[DFT (r2SCAN)] low-density a-InGaZnO₄ model with ρ = 5.53 g·cm⁻³, O atom (bonded to 1 In and 2 Ga; 3.44 Å from the defect) at an O vacancy holding one H (charge +1; as H on metal; the missing O was bonded to 1 Ga and 2 Zn; nearest metals Ga at 1.7 Å, Zn at 2.0 Å, Ga at 3.0 Å, Zn at 3.1 Å and Ga at 3.7 Å) (remark: not checked against measurements; a learned potential made the glass; without the cell's charged background, about 0.2 eV higher per unit of positive charge; with the core hole its sign may differ): initial-state O 1s binding energy relative to the average for oxygen in the defect-free film = 0.24 eV, change in the atom's initial-state O 1s binding energy on introducing the defect = -0.06 eV